compound  symmetry  system  functional  remark  result
single Mo adatom on Pd-substituted Ta(110) (Pd in 1/4 of the top layer)  -  -  transition-state theory on RPBE with r2SCAN+rVV10's prefactor  not checked against measurements; the added element's arrangement is assumed; the prefactor is assumed, and may be tenfold off  exchange rate per path with a surface atom at 25 °C 9.8e-05 s⁻¹; exchange rate per path with a surface atom at 100 °C 0.23 s⁻¹; exchange rate per path with a surface atom at 250 °C 1600 s⁻¹; exchange rate per path with a surface atom at 400 °C 220000 s⁻¹
interstitial H in amorphous Ga-Zn oxide (Ga:Zn = 1:1)  -  mean over samples  r2SCAN + transition-state theory  a learned potential made the glass; the activation energy is too high, to judge by measurements  log D (base 10, D in cm²/s) for the +1 charge state at 100 °C -16.7; log D (base 10, D in cm²/s) for the +1 charge state at 200 °C -13.5; log D (base 10, D in cm²/s) for the +1 charge state at 300 °C -11.4; log D (base 10, D in cm²/s) for the +1 charge state at 400 °C -9.9
amorphous In-Ga-Zn-O (In:Ga:Zn = 2:2:1)  -  O atom (bonded to 1 In, 1 Ga and 1 Zn at 1.83 to 2.18 Å), defect-free, quenched sample 1  r²SCAN  such values missed their lab check; a learned potential made the glass  nuclear quadrupole coupling constant C_Q of ¹⁷O -4.64 MHz; EFG tensor asymmetry 0.85
IrAl  Pm-3m  interstitial N, most stable site with zero-point energy, N next to 4 Al and 2 Ir, N taken from NH3 with release of H2  r²SCAN  not checked against measurements; the real crystal is probably full of vacancies, unlike this ideal one  solution energy E$_{sol}$ including zero-point energy 3.93 eV
interstitial O at the Σ3 (112)[1-10] symmetric tilt grain boundary in CsCl-type NiAl  -  most stable site, one solute atom per 0.80 nm²  r²SCAN  -  nearest Al neighbor distance of the O solute 1.79 Å; nearest Ni neighbor distance of the O solute 1.96 Å; Bader charge of solute O -1.75 e; site volume of the O solute from Voronoi tessellation 8.7 Å3
α-cristobalite SiO$_{2}$(101) with a single-silanol density of 4.9 nm⁻²  -  band of the O-H stretch of weakly hydrogen-bonded OH bonded to Si (2 modes per cell) at the reacting site before the step O-HfCl3* + H2O → O-HfCl2(OH)* + HCl (earlier: HfCl4 binds at O-H and loses Cl as HCl), 1.6 nm² cell  PBEsol  not checked against measurements  IR intensity per cell with the field normal to the surface 140 km/mol
N on O's site in amorphous InGaZnO4  -  Fermi level at the conduction band minimum, against ½N2 and ½O2  r²SCAN  a learned potential made the glass; not checked against measurements, and a related check on crystals missed  σ(E$_{f}$) over sites, q = +1 0.42 eV; σ(E$_{f}$) over sites, q = -1 0.21 eV
wurtzite zinc oxide  #186  defect pair of a Cu-for-Zn substitution and a Zn-site vacancy, charge -2, spin 1/2, about Cs symmetry, nucleus: O with 1 Cu at 1.92 Å and 3 Zn at 1.94 to 1.98 Å, 1.92 Å from the atom with the most spin  DD-PBE0 on HSE06 geometries  -  isotropic part of the ¹⁷O hyperfine tensor -11.7 MHz; axial component of the ¹⁷O hyperfine tensor, (A∥ − A$_{iso}$)/2 -7.43 MHz; nuclear quadrupole coupling constant of ¹⁷O -0.39 MHz; site spin magnetisation (Voronoi-cell integration) 0.038 electrons
aqueous-phase scission of the silicon–germanium bond in SiH$_{2}$(OH)-GeH$_{3}$ (a molecular model for SiGe) by the OH⁻ ion  -  3 further explicit waters, etchant at 1 mol/L, associative path  ωB97M-V/SMD//B3LYP-D4  this method missed its lab check  reactant complex (RC) electronic energy relative to infinitely separated reactants -74.2 kJ mol⁻¹; TS1 electronic energy relative to the free reactants (Si-O bond forms) -28.1 kJ mol⁻¹; electronic energy of intermediate 1 (adduct) referenced to the infinitely separated reactants -65.8 kJ mol⁻¹; ΔE(TS2, Si–Ge cleavage) relative to separated reactants -62.3 kJ mol⁻¹; ΔE$_{elec}$ of INT2 (bond broken, new group on the center) vs. separated reactants -102.9 kJ mol⁻¹; electronic energy of the third transition state (hydrogen transfer) with respect to the separated reactants -71.8 kJ mol⁻¹
the reaction NbCp(CO)2* → NbCp(CO)* + CO* on Si-terminated NbSi2(10-12)  -  -  rev-vdW-DF2  this method puts whole depositions too far uphill; the surface itself rearranges  energy change of the surface reaction, each species adsorbed on its own -0.51 eV
tetragonal (P42/nmc) HfO2 with Si on 9.38% of the cation sites  -  stress-free, one quasi-random Hf29Si3O64 cell  PBEsol  the same calculation in r2SCAN+rVV10 missed its lab check; the polar phase is strongly distorted; the tetragonal cell is distorted, and is tetragonal only on average  energy difference from the polar Pca2_1 phase, E − E(Pca2_1) -35.0 meV per formula unit
clean Cu(111)  -  ordered monolayer of the thiol C11H22S (R-SH → RS* + ½ H2, R = undec-10-enyl), 5.21 molecules per nm², 2 per cell  rev-vdW-DF2  without the metal adatoms that real thiolates bind  number of tail bonds in the gauche conformation 0 per cell; ⟨N$_{bonds}$⟩ (molecule–surface) 3 per molecule; mean d(S_mol–Cu_surf) 2.40 Å